Cu2MgSnTe4 (space group #121), antisite magnesium on the tin sublattice, growth conditions giving the lowest defect formation energy / r2SCAN+rVV10 with HSE06 band edges (remark: further charges may be stable) / defect formation energy at the valence band maximum (q = 0): 1.57 eV / defect formation energy at the valence band maximum (q = -1): 1.63 eV / defect formation energy at the valence band maximum (q = -2): 1.97 eV
rhombohedral Ca3SiO5 (space group #160), vacant oxygen site / DD-RSH-CAM (remark: further charges may be stable; The perfect crystal gains by a distortion that a defect or a carrier set off in another calculation, so it is probably unstable at 0 K, and these numbers are for the undistorted form) / trap level E_t − E_v (+2/+1): 4.74 eV / trap depth E_c − E_t (+2/+1): 2.35 eV / trap level E_t − E_v (+1/0): 5.61 eV / trap depth E_c − E_t (+1/0): 1.48 eV
V5Ge3 (space group #140), (110)-oriented surface, terminated by 2 V, with Ge beneath / DFT-r2SCAN / vacuum work function: 3.96 eV
CaGeN2 (space group I-42d), (101) surface, ending in half a plane of N over Ca / DFT-r2SCAN / energy of occupied surface states above the valence band maximum: 0.42 eV / bulk CBM minus lowest unoccupied surface-state energy: 1.45 eV / directionally averaged tensile surface stress: 0.2 N/m